First-principles data

CoNi2Si6 [Immm], under biaxial strain of -0.5% in the (001) plane by DFT (LDA) → unit cell dimension a 3.741 Å, lattice constant b 5.295 Å, c lattice constant 11.30 Å, calculated density 5.116 g cm⁻³, average nearest-neighbor distance 2.286 Å, smallest first-neighbour distance of cobalt 2.282 Å
InAl2N3 [Cmc21], +1% biaxial strain in the (001) plane by DFT (r2SCAN) → volume 12.0 Å³ per atom